S diffusion along the Σ3 (111)[1-10] symmetric tilt grain boundary in fcc Ir / DFT-PBEsol (remark: the same calculation in r2SCAN missed its lab check) / migration barrier of the pair of substitutional S and a vacancy on Ir sites (along [1-10]): 2.41 eV / migration barrier of the pair of substitutional S and a vacancy on Ir sites (along [11-2]): 2.41 eV